Calculated properties

With r²SCAN molecular dynamics, we obtain for one impact of a neutral 15 eV Ar atom on bare W(110) (incident along the normal, aimed at a point 0.1 Å from the highest W atom, on a line that passes 0.10 Å from W at the top and 1.48 Å from W 2.1 Å below the top, slab at 0 K) (remark: not checked against measurements; one trajectory, not a mean) a number of slab bonds that remain broken of 0.00.